formula & space group & system & theory & remark & volume [Å³/atom] \\
\hline
Re₃TaS₄Se₄ & P3m1, trigonal & - & r²SCAN+D3(BJ) & doubtful & 20 \\
AgAuSc & I4mm, tetragonal & -1% uniaxial strain along [110] & PBEsol & - & 18 \\